Calculated properties

ordered AlSiAs0.5P0.5 (space group Cm)
functional: HSE06
remark: doubtful: it includes the strain energy of another functional's geometry
alloy formation enthalpy from the P3m1 parent compounds AlSiP and AlSiAs: 1.550 meV per atom

ordered AlSiAs0.25P0.75 (space group Cm)
functional: HSE06
remark: doubtful: it includes the strain energy of another functional's geometry
alloy formation enthalpy from the P3m1 parent compounds AlSiP and AlSiAs: 0.462 meV per atom